DFT results

Rh5FeSc6 in Immm, orthorhombic was studied in r²SCAN, where its plasma frequency equals 3.51 eV, its rms Fermi velocity equals 5.52 ×10⁵ m/s, its resistivity times mean free path equals 23.5 ×10⁻¹⁶ Ω m², its lowest plasma frequency equals 3.38 eV, its highest plasma frequency equals 3.63 eV and its resistivity times mean free path along best axis equals 21.5 ×10⁻¹⁶ Ω m².

Within r²SCAN, FeBiOTe2 in P1, triclinic is found to have a plasma frequency of 0.88 eV, a rms Fermi velocity of 1.58 ×10⁵ m/s, a resistivity times mean free path of 117 ×10⁻¹⁶ Ω m², a lowest plasma frequency of 0.52 eV, a highest plasma frequency of 1.26 eV and a resistivity times mean free path along best axis of 67.1 ×10⁻¹⁶ Ω m².